First-principles data

H-terminated Ge(110) (one H per surface Ge atom), etch step (*Ge)(*GeH)GeCl2 + HCl(g) → (*Ge)GeCl3 + *GeH2 (HCl breaking the Ge-Ge chain bond; once the site has reacted with 1 HCl), computational cell spanning 1.36 nm² in the surface plane; r2SCAN+rVV10 (remark: other bonds change too); ΔZPE of reaction, from isolated reactants to product 0.02 eV
amorphous Ga2O3, O vacancy holding one H (charge 0; as H on metal; the missing O was bonded to 3 Ga; nearest metals Ga at 1.9 Å, Ga at 2.2 Å, Ga at 2.3 Å, Ga at 3.0 Å and Ga at 3.5 Å); LAK on r2SCAN geometries (remark: not checked against measurements; a learned potential made the glass; this form is never the stable one in HSE06); standard deviation of the full EPR spectrum due to In, Ga and H hyperfine splittings 179.8 mT; RMS field spread σB of the whole In, Ga and H EPR hyperfine pattern about its center of gravity (largest single-nucleus contribution excluded) 7.6 mT; PR_spin (fraction of cell, ≈180 atoms) 0.020
the reaction AlH3(N(CH3)3)* → AlH3* + N(CH3)3* on Al-terminated θ-CuAl2(001) precovered with 2.2 Me-amd per nm², 1.83 nm² cell, Me-amd: N,N'-dimethylacetamidinate; RPBE//rev-vdW-DF2 (remark: the layer has a lower arrangement that the search missed; the layer rearranges into a higher form than its reference, and a lower one may exist; no saddle, and the path may rise further); energy of the highest point on the proposed path relative to the gas-phase reactant 1.64 eV
Mn solute at the coincidence interface between Ru(0001) and Ti(0001), areal solute density 1/1.01 nm⁻², commensurate 16:13 surface cells, θ = 13.9°, ε(Ti) = 2.2%, 2.2%; DFT-PBEsol (remark: the same calculation in r2SCAN missed its lab check; an idealized interface, with no sites tried inside the Ti; the conductor would break within itself first); Δ(2γ_int) per solute atom in the Rice-Wang model, solute on the Ti fracture surface (negative = embrittling) 0.94 eV
bare Co(0001), surface Co atom (bonded to 9 Co, and to B and Cl of the adsorbate; 0.1 Å above the adsorbate-free surface's top heavy atom; one of 3 alike) beside intact adsorbed BCl3, coverage 1.19 per nm²; PBEsol ΔSCF on r2SCAN+rVV10 geometries (remark: its lab check passed, but had no case like this; at best metastable, as a reacted form is lower; about the mean of a spin-split line); binding energy offset of the cobalt 2p3/2 photoemission peak from the substrate's own peak -0.11 eV
GaN in P63mc, As substituting for N at an a-type threading edge dislocation (TED), Burgers vector 1/3⟨11-20⟩, line along [0001], glide plane (1-100), core structure: 8 ring, one defect per 10.4 Å of line; DFT-r2SCAN (remark: this method missed its lab check in Si; the clean core has a lower form, which was corrected for; the core shifts or is rebuilt, so it depends on the defects' spacing); dislocation binding energy of the defect with charge 0, positive if attractive 3.53 eV; dislocation binding energy of the defect with charge +1, positive if attractive 4.37 eV
NbN in P-6m2, manganese substituting for niobium; optB86b-vdW on r2SCAN geometries (remark: not checked against measurements); dissolution energy of Mn with elemental bulk Mn and Nb as reference states 2.35 eV
amorphous ternary oxide containing indium and zinc in a mole ratio of 1 to 3, O atom (bonded to 4 Zn; 3.59 Å from the defect) at interstitial H (charge -1; as a hydroxyl; nearest metals Zn at 2.5 Å, Zn at 2.6 Å, Zn at 2.7 Å, Zn at 2.7 Å and In at 2.9 Å); LAK on r2SCAN geometries (remark: such values missed their lab check; a learned potential made the glass; it may ionize in a larger cell; metals trap two of the electrons, and in HSE06 such forms are almost never as stable as charge +1; includes a lasting rearrangement of the glass); oxygen-17 quadrupolar coupling C_Q 2.68 MHz
bare Ru(0001), band of the symmetric Si-Cl stretch of Cl bonded to Ru and Si (mixed with the Ru-Si stretch of Si bonded to three Cl and Ru; one mode per cell) at the reacting site after the step SiCl4 → SiCl3* + Cl*, 1.0 nm² cell; r2SCAN+rVV10 (remark: such values missed their lab check in r2SCAN+rVV10; the product may have lower forms); harmonic vibrational frequency 408 cm⁻¹
h-BN in P63/mmc, complex formed by a boron vacancy and carbon substituting for nitrogen, at the measured lattice, charge -1, spin 1/2, about C1 symmetry, nucleus: B with 3 N at 1.46 to 1.59 Å, 3.06 Å from the atom with the most spin; DFT-HSE06 (remark: a lower, rearranged state exists; in a test radical the isotropic part was over 25% off the all-electron value); isotropic hyperfine parameter a for ¹¹B -1.53 MHz; dipolar hyperfine coupling T of ¹¹B (A∥ = a_iso + 2T) -0.86 MHz
HO2⁻-mediated oxidation of the Si-Si bond of SiF3-SiF3 (cluster model for Si) in water, stepwise oxidation mechanism, 3 additional explicit waters, etchant concentration 1 mol/L; B3LYP-D4/C-PCM (remark: this method missed its lab check); Gibbs energy change at 25 °C on going from the structure at the foot of the ωB97M-V barrier to the one at its top 23.3 kJ mol⁻¹
p(2×2)-O/Ir(111) (0.25 ML, fcc hollow), C atom (bonded to 3 H and N; C-N 1.45 Å) of intact adsorbed AlH3(NMe3), surface concentration Γ = 0.98 nm⁻²; PBEsol ΔSCF on r2SCAN+rVV10 geometries (remark: its lab check passed, but had no case like this; at best metastable, as a reacted form is lower); BE(C 1s) relative to the Fermi edge with single-line experimental calibration 284.33 eV
HfAl3 in I4/mmm, freestanding (112) thin film (t = 3.05 nm), D022 structure, 13 atomic planes, 300 K, transport direction [11-1], partitioned by projection onto atom-centred spheres; DFT-r2SCAN; fraction of the ballistic conductance carried by layer 1 from the top (Al/Hf) 12.8 %; fraction of the ballistic conductance carried by layer 2 from the top (Al/Hf) 6.5 %; fraction of the ballistic conductance carried by layer 3 from the top (Al/Hf) 6.3 %; fraction of the ballistic conductance carried by layer 4 from the top (Al/Hf) 6.7 %; fraction of the ballistic conductance carried by layer 5 from the top (Al/Hf) 7.1 %; fraction of the ballistic conductance carried by layer 6 from the top (Al/Hf) 7.1 %
gas-phase conversion of WO2(NH2)Cl to WO2(NH2)2 via protonolysis by NH3 with release of HCl; transition-state theory with Eckart tunneling on CCSD(T)//ωB97X-D3(BJ) (remark: the same calculation in ωB97M-V missed its lab check on rates; its basis overbinds saddles with such heavy atoms, so the barrier is probably too low); log10 k at 100 °C (high-pressure limit, k in cm³ molecule⁻¹ s⁻¹) -21.8; log10 k at 200 °C (high-pressure limit, k in cm³ molecule⁻¹ s⁻¹) -20.0; log10 k at 300 °C (high-pressure limit, k in cm³ molecule⁻¹ s⁻¹) -18.8; log10 k at 400 °C (high-pressure limit, k in cm³ molecule⁻¹ s⁻¹) -18.0
Ga substitutional at the Mo site of freestanding single-layer 2H-MoTe2; DFT-HSE06 (remark: such sites, shapes and spins missed their lab check); M_tot (spin only, q = +1) 2 μB; Ga–Te bond length to the nearest neighbor (q = +1) 2.67 Å; net Bader charge of Ga in the +1 charge state 0.56 e; Ga–Te bond length to the nearest neighbor (q = 0) 2.66 Å; net Bader charge of Ga in the 0 charge state 0.76 e; Ga–Te bond length to the nearest neighbor (q = -1) 2.67 Å
substitutional Si_(1−x)O_x (Fd-3m, x = 3.12%, [O] = 1.5×10²¹ cm⁻³), periodically arranged neutral dopants, cell fixed to the undoped r2SCAN one, site point group mm2, spin-orbit interaction omitted; DFT-r2SCAN (remark: not checked against measurements; the host is distorted throughout the cell); doping-induced shift of the lowest VBM-derived level -0.320 eV; spectral weight in the lowest-energy level arising from valence band edge splitting 41 %; doping-induced shift of the second-lowest sublevel of the split valence band edge 0.123 eV; share of the valence-band-edge spectral weight in the second-lowest split level 28 %; shift upon doping of the third-lowest split VB-edge level 0.964 eV; percentage spectral weight of the third-lowest split VBM level 14 %
gas-phase conversion of InCl3 to In(CH3CH2O)Cl2 via protonolysis by CH3CH2OH with release of HCl; PBE0-D3(BJ)//ωB97X-D3(BJ); ΔHr(T = 298 K) 79.3 kJ mol⁻¹
hydroxylated m-ZrO2(-111) at a bridging OH coverage of 4.5 nm⁻², Cl atom (in ClP; bonded to P; accepting an H bond from O) of reacted PCl3 (split into ClP (on O) and 2 × Cl (on Zr)), surface concentration Γ = 0.75 nm⁻²; r2SCAN ΔSCF on r2SCAN+rVV10 geometries (remark: its lab check passed, but had no case like this; other products may be lower); Cl 2p3/2 BE (vs. E_vac of the adsorbate-free surface, one-point calibration to experiment) 203.42 eV
pre-reactive complex in the gas-phase reaction of MoF5 with (CH3)2NNH2 forming Mo(CH3N(CH3)NH)F4 and HF, multiplicity = 2; r2SCAN-D4//ωB97X-D3(BJ) (remark: not checked against measurements); H − H(separated reactants) at 298 K -148.3 kJ mol⁻¹
pristine anatase TiO2(101), O atom (bonded to C, and to Ti of the surface; one of 2 alike) of intact adsorbed Mo(CO)6, surface concentration Γ = 0.86 nm⁻²; r2SCAN+rVV10; length of the O–C bond 1.15 Å; O–Ti bond length to the surface 2.58 Å; vertical distance above the highest heavy atom of the adsorbate-free surface 1.6 Å
Ge DB backed by three Ge atoms near the Ge(001)/GeO2 interface, 0.9 Å into the Ge from interface 1, total charge 0, reaction: Ge-H + HCl → Ge-Cl + H2; DFT-r2SCAN (remark: one path at one site in one model; only H's modes are counted; not checked against measurements); ZPE correction to the forward barrier (H) -0.076 eV; zero-point energy of the transition state minus that of the reactant state, with deuterium -0.054 eV; change in reverse barrier height due to zero-point energy, H case -0.075 eV; change in reverse barrier height due to zero-point energy, D case -0.053 eV; reaction ZPE change, products minus reactants, with ¹H -0.001 eV; reaction-energy shift from zero-point motion for ²H -0.001 eV
ScAl in Pm-3m, Au on Sc's site; RPBE on r2SCAN geometries (remark: not checked against measurements); dissolution energy of Au with elemental bulk Au and Sc as reference states 0.24 eV
rutile SnO2, palladium substituting for tin, charge -1, spin 1/2, about C2h symmetry, nucleus: O with 1 Pd at 2.03 Å and 2 Sn at 2.05 Å, 2.03 Å from the atom with the most spin, mean of 2 alike; r2SCAN on HSE06 geometries (remark: in a test radical the isotropic part was over 25% off the all-electron value); Fermi contact hyperfine coupling a_iso of ¹⁷O -24.5 MHz; anisotropic ¹⁷O hyperfine coupling constant b (A∥ = a + 2b) -1.93 MHz
amorphous SiO2 with 4.1 OH per nm², band of the symmetric Si-O stretch of O bonded to two Si (mixed with the Si-C stretch of CH2 bonded to C and Si; the lower in wavenumber of 2 such; one mode per cell) at the reacting site after the step O-H* + O-Si(nPr)Cl2* → (O)2Si(nPr)Cl* + HCl (earlier: Si(nPr)Cl3 binds at O-H and loses Cl as HCl), 1.5 nm² cell; r2SCAN+rVV10 (remark: not checked against measurements; one small patch, and a learned potential made the glass; the product may have lower forms; less sure, as it couples to atoms that were held); infrared intensity per cell for polarization perpendicular to the surface 2.3 km/mol